Calculated properties

Q: What does PBE+D3(BJ) give for a freestanding sheet of monoclinic AlInTe3 [Cm, #8] (2 layers thick)?
A: The mean density of states in a window of roughly ±0.2 eV centred on E_F is 0.155 states/eV per atom.

Q: What does DFT (PBE) give for the (11-20) face of rhombohedral TaSiC2 [R3m, #160] (4.8 Å thick film)?
A: The mean density of states in a window of roughly ±0.2 eV centred on E_F is 0.283 states/eV per atom.

Task: estimate the DFT-LDA result for the (11-20) face of trigonal Cd3S2Se [P-3m1, #164] (5.8 Å thick film).
Answer: mean density of states in a window of roughly ±0.2 eV centred on E_F 0.416 states/eV per atom

Q: What does DFT (PBE) give for the (110) face of tetragonal PdIr [P4/mmm, #123] (9.7 Å thick film)?
A: The mean density of states in a window of roughly ±0.2 eV centred on E_F is 1.526 states/eV per atom.

Task: estimate the DFT (PBE) result for Ni2GeSi [Pmc21].
Answer: mean density of states in a window of roughly ±0.2 eV centred on E_F 0.285 states/eV per atom

Q: What does DFT (PBE) give for the (0001) face of D019 SnNi3 (6.4 Å thick film) (remark: doubtful)?
A: The mean density of states in a window of roughly ±0.2 eV centred on E_F is 1.119 states/eV per atom.

Task: estimate the DFT (PBEsol) result for the (11-20) surface of NiAs-type CrSb [P63/mmc] (3.9 Å film).
Answer: mean density of states in a window of roughly ±0.2 eV centred on E_F 0.465 states/eV per atom, spin polarization P close to the Fermi level 74.52 % and largest atomic spin magnetic moment 3.133 Bohr magnetons

Task: estimate the r2SCAN meta-GGA result for the (311) face of cubic Cu2Co [Fm-3m, #225] (6.6 Å thick film).
Answer: mean density of states in a window of roughly ±0.2 eV centred on E_F 0.549 states/eV per atom, spin polarization P close to the Fermi level -47.53 % and largest atomic spin magnetic moment 1.918 Bohr magnetons

Q: What does r2SCAN meta-GGA give for the (11-20) surface of PtNi2Si6 [P-3m1] (3.9 Å film)?
A: The mean density of states in a window of roughly ±0.2 eV centred on E_F is 0.335 states/eV per atom.

Q: What does r2SCAN meta-GGA give for the (11-20) face of L11 PdPt [R-3m, #166] (9.8 Å thick film)?
A: The mean density of states in a window of roughly ±0.2 eV centred on E_F is 1.821 states/eV per atom.

Task: estimate the DFT (PBE) result for the (10-10) face of rhombohedral AuPt [R-3m, #166] (5.8 Å thick film).
Answer: mean density of states in a window of roughly ±0.2 eV centred on E_F 1.036 states/eV per atom

Q: What does DFT (PBE) give for the (110) face of tetragonal TiZrN2 [P4/mmm, #123] (4.5 Å thick film)?
A: The mean density of states in a window of roughly ±0.2 eV centred on E_F is 0.572 states/eV per atom.